Calculated properties

HSE06 predicts that Be2Cs3Cl8 (R-3m, rhombohedral) has a size of the largest magnetic moment inside any chlorine atomic sphere of 0.14 μB.
HSE06 gives Cs2RbC2O6 (C2/m, monoclinic) a size of the largest magnetic moment inside any oxygen atomic sphere of 0.12 μB.
HSE06 predicts that Ni3PaB4O12 (C2, monoclinic) has a size of the largest magnetic moment inside any nickel atomic sphere of 1.67 μB and a size of the largest magnetic moment inside any oxygen atomic sphere of 0.14 μB.
HSE06 predicts that CoPr6Br10 (P-1, triclinic) (remark: 4f moments left out) has a size of the largest magnetic moment inside any cobalt atomic sphere of 1.58 μB and a size of the largest magnetic moment inside any praseodymium atomic sphere of 0.13 μB.